First-principles data

formula, symmetry, case, method, remark, result, measured
CdZnTe2, Cm, -, r2SCAN+rVV10 and r2SCAN, -, elastic stiffness constant C11 75.0 GPa; elastic stiffness constant C12 30.4 GPa; elastic stiffness constant C13 36.4 GPa; elastic stiffness constant C22 70.3 GPa; elastic stiffness constant C23 35.7 GPa; elastic stiffness constant C33 69.4 GPa, -
O6PtSrTe, P312, -, r2SCAN meta-GGA, -, nearest-neighbour Te–O distance 1.95 Å; nearest-neighbour Pt–O distance 2.01 Å; nearest-neighbour Sr–O distance 2.52 Å, -
sulfohalite (ClFNa6O8S2), -, electrons in the conduction band, HSE06 + SOC, -, Seebeck coefficient at room temperature and a carrier concentration of 1e+18 cm⁻³ -417 μV/K; Seebeck coefficient at room temperature and a carrier concentration of 1e+19 cm⁻³ -225 μV/K; Seebeck coefficient at room temperature and a carrier concentration of 1e+20 cm⁻³ -75 μV/K, -
Cu4Ge2Zr3, P-62m, -, r2SCAN meta-GGA, -, λe-ph 0.29; partial λ of the lowest three phonon branches relative to λ_tot 16 %; SC transition temperature (Tc) 0.00 K; anisotropic superconducting transition temperature 0.00 K; electronic specific heat coefficient γ including electron-phonon enhancement 10 mJ/(K² mol of formula units); spin-summed Fermi-level DOS 0.37 per eV per atom, -
C4Ca3O12Sr, R32, -, r2SCAN meta-GGA, has imaginary modes; without LO-TO splitting, top zone-centre optical mode 1472 cm-1, -
Li2SO4·H2O, P21, -, r2SCAN meta-GGA, -, static dielectric constant κ 5.2, "static permittivity 10 (single crystal, thickness direction of transducer element)"
OSeZn2, I-42d, -, r2SCAN meta-GGA, -, αe 0.474; electron polaron binding energy 23 meV; electron polaron effective mass 0.15 m_e; average longitudinal optical (LO) phonon energy 47 meV, -
PbSnTe2, R3m, -, r2SCAN+rVV10, -, theoretical minimum direct energy gap 1.13 eV; theoretical band gap with SOC 0.00 eV, -